Calculated properties

- hafnium zirconium nitride HfZr₅N₄ (space group No. 12): r2SCAN number of electrons in occupied 5d states per Hf atom 2.3, band center ε_5d − EF of occupied Hf states -4.36 eV, number of electrons in occupied 4d states per Zr atom 2.7, band center ε_4d − EF of occupied Zr states -2.50 eV, number of electrons in occupied 2p states per N atom 4.1, band center ε_2p − EF of occupied N states -5.18 eV
- Tb₅Mg₂₄ intermetallic (space group No. 217): r2SCAN number of electrons in occupied 5d states per Tb atom 2.8, band center ε_5d − EF of occupied Tb states -1.25 eV
- Y₂CBi (space group No. 194): r2SCAN number of electrons in occupied 4d states per Y atom 1.9, number of electrons in occupied 2p states per C atom 3.4, band center ε_2p − EF of occupied C states -1.87 eV, number of electrons in occupied 6s states per Bi atom 1.7, band center ε_6s − EF of occupied Bi states -11.05 eV, number of electrons in occupied 6p states per Bi atom 3.5
- Y2Fe17C3 (space group R-3m): r2SCAN number of electrons in occupied 4d states per Y atom 2.3, band center ε_4d − EF of occupied Y states -2.75 eV, number of electrons in occupied 3d states per Fe atom 6.7, band center ε_3d − EF of occupied Fe states -2.62 eV, number of electrons in occupied 2p states per C atom 3.5, band center ε_2p − EF of occupied C states -4.47 eV
- Sc₃Pd₂Al₉ intermetallic (space group No. 71): r2SCAN number of electrons in occupied 3d states per Sc atom 1.9, band center ε_3d − EF of occupied Sc states -1.96 eV, number of electrons in occupied 4d states per Pd atom 9.3, band center ε_4d − EF of occupied Pd states -4.36 eV, number of electrons in occupied 3p states per Al atom 2.3, band center ε_3p − EF of occupied Al states -3.63 eV
- LaPtIn₂ intermetallic (space group No. 63): r2SCAN number of electrons in occupied 5d states per La atom 2.0, band center ε_5d − EF of occupied La states -2.33 eV, number of electrons in occupied 4f states per La atom 0.2, band center ε_4f − EF of occupied La states -1.67 eV, number of electrons in occupied 5d states per Pt atom 9.0, band center ε_5d − EF of occupied Pt states -3.28 eV
- Ba5LaS6 (space group C2/m): r2SCAN+rVV10 number of electrons in occupied 5p states per Ba atom 6.0, band center ε_5p − EF of occupied Ba states -14.25 eV, number of electrons in occupied 5d states per La atom 1.9, number of electrons in occupied 4f states per La atom 0.2, band center ε_4f − EF of occupied La states -3.44 eV, number of electrons in occupied 3p states per S atom 5.3
- ZrTi₂Co intermetallic (space group No. 62): r2SCAN number of electrons in occupied 4d states per Zr atom 3.2, band center ε_4d − EF of occupied Zr states -1.64 eV, number of electrons in occupied 3d states per Ti atom 2.9, band center ε_3d − EF of occupied Ti states -1.58 eV, number of electrons in occupied 3d states per Co atom 7.9, band center ε_3d − EF of occupied Co states -2.03 eV
- Cu₄SBr₃ (space group No. 31): r2SCAN number of electrons in occupied 3d states per Cu atom 9.7, band center ε_3d − EF of occupied Cu states -1.66 eV, number of electrons in occupied 3p states per S atom 5.0, band center ε_3p − EF of occupied S states -3.61 eV, number of electrons in occupied 4p states per Br atom 5.5, band center ε_4p − EF of occupied Br states -4.44 eV
- Mo₂Zn₂Al₇ intermetallic (space group No. 12): r2SCAN number of electrons in occupied 4d states per Mo atom 5.9, band center ε_4d − EF of occupied Mo states -2.51 eV, number of electrons in occupied 3d states per Zn atom 9.9, band center ε_3d − EF of occupied Zn states -8.15 eV, number of electrons in occupied 3p states per Al atom 2.2, band center ε_3p − EF of occupied Al states -4.17 eV
- Ba2Te3O8 (space group C2/c): r2SCAN+rVV10 number of electrons in occupied 2p states per O atom 5.1, VBM-referenced center of mass of the occupied O 2p partial DOS -1.87 eV
- BaSrCa₂In₄ intermetallic (space group No. 166): r2SCAN number of electrons in occupied 5p states per Ba atom 5.9, band center ε_5p − EF of occupied Ba states -13.70 eV, number of electrons in occupied 5s states per In atom 1.6, band center ε_5s − EF of occupied In states -5.18 eV, number of electrons in occupied 5p states per In atom 2.7, band center ε_5p − EF of occupied In states -1.34 eV